Calculated properties

With DFT (LDA), we obtain for N substituting for S (site 3 of 7) in a sheet of W5S7Se3 (1 in 14) (remark: doubtful) a net spin moment of the cell of 0.332 μB and a largest spin moment on one atom of 0.065 μB. With PET-OMat-S (machine-learned potential), we obtain for neutral Va_V in MoVS2Se2 (P-6m2, no. 187) (pure-element reservoirs, 24-atom supercell) (remark: doubtful: it includes the strain energy of another functional's geometry) a formation energy of 4.70 eV. Calculations on WVO4(100) surface (Pmn21, no. 31) (5.6 Å slab) with DFT-HSE06 yield a calculated band gap of 1.43 eV. With DFT-HSE06, we obtain for neutral As_Sb (3-fold site) in a sheet of Sb3AsS6 (cell size N_atoms = 40) (remark: doubtful) an ionization potential of 5.85 eV. With DFT-HSE06, we obtain for Ge substituting for Ga in TaNiGa (P31m) (1 in 9) a substitution energy of 0.16 eV. Calculations on neutral F_i in SrCaGa4O8 (Imm2, no. 44) (pure-element reservoirs, 28-atom supercell) with DFT-r2SCAN yield a formation energy of -1.14 eV. Calculations on S_Se in chalcopyrite CuGaSe2 (1 in every 16 substituted) with DFT-r2SCAN yield a substitution energy of -0.26 eV. Calculations on neutral Pd_Ti in TiPd5Si (P4/mmm, no. 123) (cell size N_atoms = 28) with v2-sregTM yield a density of states within about 0.4 eV of the Fermi level of 0.359 states/eV per atom. With optB88-vdW, we obtain for Ta3Ti2Tl3 (Amm2, no. 38) a density of states within about 0.4 eV of the Fermi level of 0.763 states/eV per atom. With DFT-HSE06, we obtain for In substituting for Sn in Cu2ZnSnS4 (Pmn21) (1 in 4) (remark: doubtful) a calculated widest gap near the Fermi level of 1.246 eV. With DFT (LDA), we obtain for a (110)-oriented film of NbO (roughly 10 Å in thickness, outermost Nb sites occupied by Sb) a density of states within about 0.2 eV of the Fermi level of 0.542 states/eV per atom. With DFT (LDA), we obtain for MgZnNa4Si2Se8 (Amm2, no. 38) a calculated band gap of 1.02 eV. With PET-OMAD-S (machine-learned potential), we obtain for IrGe2(110) surface (Fm-3m, no. 225) (16.7 Å slab) a surface energy of 1.10 J/m². With DFT-HSE06, we obtain for Ba6PtS5 (C2/m, no. 12) a calculated widest gap near the Fermi level of 3.480 eV and a calculated gap between filled and empty levels of 3.480 eV. With DFT-r2SCAN, we obtain for a (010) film of MgPdF4 (about 13 Å thick ({110} on the underlying tetragonal axes)) a density of states within about 0.2 eV of the Fermi level of 0.442 states/eV per atom. With DFT-HSE06, we obtain for ordered Si0.5Ge0.5(100) surface (Pnnm, no. 58) (hydrogen-terminated film, 11.1 Å thick) (remark: doubtful: the cell's symmetry or starting geometry may have kept it from a lower structure) a surface energy relative to the bulk and H2 molecules of 0.506 J/m². With GAM, we obtain for LiCdBO3 (P-1, no. 2) a calculated smallest direct gap of 2.888 eV. Calculations on Y4CBiSb (Cmcm, no. 63) with MACE-MPA-0 (machine-learned potential) yield a shear modulus (Hill average) of 22.91 GPa, a Young's modulus (Hill average) of 61.24 GPa, a highest zone-centre vibration of the computed cell of 489.6 cm⁻¹, an energy of mixing from Y4CSb2 and Y4CBi2 in the I4/mmm structure of 1.352 meV/atom, a Poisson's ratio (Hill average) of 0.337 and a longitudinal speed of sound in a polycrystal of 3.832 km/s. With DFT-r2SCAN, we obtain for MnMoPtNi (Pmmm) (remark: doubtful) a net magnetic moment of 0.26 μB per atom. With SCAN+rVV10, we obtain for Mn substituting for Cu in TaCuAl6 (P4/mmm) (1 in 4) (remark: doubtful: it includes the strain energy of another functional's geometry) a substitution energy of -0.90 eV. With WC, we obtain for Cd6S5Te(100) surface (C2, no. 5) (12.6 Å slab) (remark: doubtful: it includes the strain energy of another functional's geometry) a surface energy of 0.46 J/m². Calculations on Sc4CoRu3C8 (I-42m, no. 121) with HISS yield a volume of 11.0 Å³ per atom. With MACE-MPA-0 (machine-learned potential), we obtain for Mg3S2Se(100) surface (Immm, no. 71) (5.6 Å slab) a surface energy of 0.84 J/m². Calculations on a neutral Pd vacancy (site 1 of 4) in Ca3Pd8Au (Cm) (36-atom cell, from the pure elements) with PET-OMAD-S (machine-learned potential) yield a formation energy of 1.22 eV. With DFT-PBEsol, we obtain for neutral v_Te (site 2 of 2) in a sheet of Pt3Se4Te2 (cell size N_atoms = 27) a calculated gap between filled and empty levels of 0.149 eV. Calculations on Cl_S (site 2 of 3) in ordered PbS0.875Se0.125 (Cmmm, no. 65) (1 in every 14 substituted) with DFT-r2SCAN (remark: doubtful) yield a substitution energy of -0.15 eV. Calculations on ordered Mg1.5Zn4.5Al (Immm, no. 71) with MACE-MPA-0 (machine-learned potential) yield a bulk modulus of 57 GPa. With DFT (LDA), we obtain for Ag2La4HgSn (Pmmm, no. 47) a volume of 27.1 Å³ per atom. Calculations on Ga substituting for Al (next to 2 Co, 2 Ni and 4 Pt) in CoPt3Ni2Al6 (C2/m) (1 in 12) with DFT-r2SCAN (remark: not the ground state) yield a substitution energy of 0.88 eV. With DFT (LDA), we obtain for a (11-20) film of RuAgCu2 (about 8 Å thick) a net magnetic moment of 0.00 μB per atom. Calculations on neutral v_Au (next to 3 Au, 3 Ga, 3 In and 1 Sn) in Au3InGaSn (P21/m, no. 11) (cell size N_atoms = 24) with DFT-PBEsol yield a density of states within about 0.4 eV of the Fermi level of 0.346 states/eV per atom. With HSEsol, we obtain for MgScAu2(11-20) surface (P63/mmc, no. 194) (11.3 Å slab) (remark: doubtful: it includes the strain energy of another functional's geometry) a surface energy of 1.33 J/m².